Calculated properties

cyclo[C(C(CH)(CH3))CHCHC(CH3)(O)CHCH]_ad + O_ad → cyclo[C(C(CH)(CH3))CCHC(CH3)(O)CHCH]_ad + OH_ad on the (10-11) surface of Ru; r2SCAN+rVV10//rev-vdW-DF2 (remark: the same calculation in rev-vdW-DF2 missed its lab check); activation energy E_a (reference: reactants adsorbed separately): 1.63 eV
elementary step Ir(CH2CHCH2)(CO)3* + O* → Ir(CO)3* + CH2CH(CH2)O* on Ir(211); RPBE//rev-vdW-DF2 (remark: the barrier may be far too high, as the path may not begin at the reactant's lowest pose; only an estimate, as no saddle converged; further bonds break past the saddle); activation energy E_a (reference: reactants adsorbed separately): 1.79 eV
elementary step H2O* + I* → HI* + OH* on Mo(110); rev-vdW-DF2 (remark: this method missed its lab check); activation energy E_a (reference: reactants adsorbed separately): 1.25 eV
the reaction (Cp)* + O* → cyclo[CCHCHCHCH]* + OH* on Co(0001); RPBE//rev-vdW-DF2; activation energy E_a (reference: reactants adsorbed separately): 1.43 eV
reaction MoO2Br2* + SiCl3* → MoO2Br* + SiBrCl3* on Si-terminated hexagonal MoSi2(10-11); rev-vdW-DF2 (remark: this method missed its lab check; the surface itself rearranges; a lower path, on which other bonds change too, may exist; further bonds break past the saddle); activation energy E_a (reference: reactants adsorbed separately): 0.99 eV
reaction Ni(CH2CHCH2)(Cp)* + H* → Ni(Cp)* + CH3CHCH2* on Al/Ni-terminated NiAl(110); r2SCAN+rVV10//rev-vdW-DF2 (remark: the same calculation in rev-vdW-DF2 missed its lab check; the path may rise further; only an estimate, as no saddle converged); activation energy E_a (reference: reactants adsorbed separately): 0.79 eV
reaction MoCl4* + SiH3* → MoCl3* + SiH3Cl* on the Si-terminated Mo3Si(110) surface; rev-vdW-DF2 (remark: this method missed its lab check); activation energy E_a (reference: reactants adsorbed separately): 0.74 eV
elementary step CHCHCHCCHO* + O* → CHCHCHCCO* + OH* on Cu(111); rev-vdW-DF2 (remark: this method missed its lab check); activation energy E_a (reference: reactants adsorbed separately): 1.32 eV
W(110) surface reaction step CH3CH2OH(s) + N(CH3)2(s) → HN(CH3)2(s) + CH3CH2O(s), with (s) denoting an adsorbed surface species; optB88-vdW//rev-vdW-DF2 (remark: the same calculation in rev-vdW-DF2 missed its lab check); activation energy E_a (reference: reactants adsorbed separately): 0.42 eV
the reaction Mo(N(CH3)2)N* + H* → MoN* + HN(CH3)2* on Mo/N-terminated β-Mo2N(001); r2SCAN+rVV10//rev-vdW-DF2 (remark: the same calculation in rev-vdW-DF2 missed its lab check; the saddle is only one stage's, and another may be higher; DFT didn't follow the whole path); activation energy E_a (reference: reactants adsorbed separately): 1.78 eV
elementary step CH2CHCHCH2O* + O* → CH2CHCHCHO* + OH* on Rh(111); optB88-vdW//rev-vdW-DF2 (remark: the same calculation in rev-vdW-DF2 missed its lab check; a lower path, on which other bonds change too, may exist; only an estimate, as no saddle converged); activation energy E_a (reference: reactants adsorbed separately): 1.31 eV
the reaction TiH(N(CH3)2)2Cl* + H* → Ti(N(CH3)2)2Cl* + H2* on Al-terminated Al3Ti(110); rev-vdW-DF2 (remark: this method missed its lab check; the saddle is only one stage's, and another may be higher; DFT didn't follow the whole path); activation energy E_a (reference: reactants adsorbed separately): 0.80 eV
elementary step Pt(CH3)* + O* → Pt(CH2)* + OH* on Pt(111); RPBE//rev-vdW-DF2; activation energy E_a (reference: reactants adsorbed separately): 1.74 eV
surface step MoF* + H* → Mo* + HF* over Si-terminated Mo5Si3(110); rev-vdW-DF2 (remark: this method missed its lab check; the saddle is only one stage's, and another may be higher; DFT didn't follow the whole path; the saddle is mainly another motion than the bond's breaking); activation energy E_a (reference: reactants adsorbed separately): 2.34 eV
the reaction Co(CH2CHCH2)* + H* → Co* + CH3CHCH2* on Si-terminated CoSi2(111); r2SCAN+rVV10//rev-vdW-DF2 (remark: the same calculation in rev-vdW-DF2 missed its lab check; the saddle is only one stage's, and another may be higher; DFT didn't follow the whole path); activation energy E_a (reference: reactants adsorbed separately): 1.35 eV
the reaction TiF4* + H* → TiF3* + HF* on N/Ti-terminated TiN(100); r2SCAN+rVV10//rev-vdW-DF2 (remark: the same calculation in rev-vdW-DF2 missed its lab check; freeing the products takes more than this barrier; a reactant or product has no intact minimum); activation energy E_a (reference: reactants adsorbed separately): 2.53 eV
adsorbed TaI5 + adsorbed Si → adsorbed TaI4 + adsorbed SiI on Si-terminated TaSi2(10-12); rev-vdW-DF2 (remark: this method missed its lab check; a lower path, on which other bonds change too, may exist; the barrier may be far too high, as the path may not begin at the reactant's lowest pose); activation energy E_a (reference: reactants adsorbed separately): 0.95 eV
reaction Ti(N(CH3)2)2* + H* → Ti(N(CH3)2)* + HN(CH3)2* on Si/Ti-terminated Ti5Si3(0001); r2SCAN+rVV10//rev-vdW-DF2 (remark: the same calculation in rev-vdW-DF2 missed its lab check; run without spin, with rev-vdW-DF2's change with spin added; the program warned about an electronic state; the saddle is only one stage's, and another may be higher; DFT didn't follow the whole path); activation energy E_a (reference: reactants adsorbed separately): 2.28 eV
reaction tmeda* + O* → CH3N(CH3)CH2CHN(CH3)CH3* + OH* on Ni(111), tmeda: tetramethylethylenediamine; RPBE//rev-vdW-DF2; activation energy E_a (reference: reactants adsorbed separately): 1.61 eV
reaction RuF* + H* → Ru* + HF* on Ru/Si-terminated CsCl-type RuSi(110); optB88-vdW//rev-vdW-DF2 (remark: the same calculation in rev-vdW-DF2 missed its lab check; the saddle is only one stage's, and another may be higher; DFT didn't follow the whole path); activation energy E_a (reference: reactants adsorbed separately): 1.03 eV
reaction TiCl4* + Al* → TiCl3* + AlCl* on Al-terminated γ-TiAl(110); optB88-vdW//rev-vdW-DF2 (remark: the same calculation in rev-vdW-DF2 missed its lab check; the saddle is only one stage's, and another may be higher; DFT didn't follow the whole path); activation energy E_a (reference: reactants adsorbed separately): 0.19 eV
formation of Al(N(CH3)2)2F* and TaF4* from Al(N(CH3)2)2* and TaF5* on the Al termination of Al3Ta(110); optB88-vdW//rev-vdW-DF2 (remark: the same calculation in rev-vdW-DF2 missed its lab check); activation energy E_a (reference: reactants adsorbed separately): 0.06 eV
reaction between surface-bound Ta(NH2)F3 and one hydrogen adatom to give Ta(NH2)F2 and HF, both adsorbed, on the N-terminated (10-11) face of epsilon-phase TaN; rev-vdW-DF2 (remark: this method missed its lab check; freeing the products takes more than this barrier; a reactant or product has no intact minimum); activation energy E_a (reference: reactants adsorbed separately): 2.69 eV
the reaction SiCl* + H* → HCl* + Si* on Si-terminated ZrSi2(021) (axes c < a < b); optB88-vdW//rev-vdW-DF2 (remark: the same calculation in rev-vdW-DF2 missed its lab check); activation energy E_a (reference: reactants adsorbed separately): 1.92 eV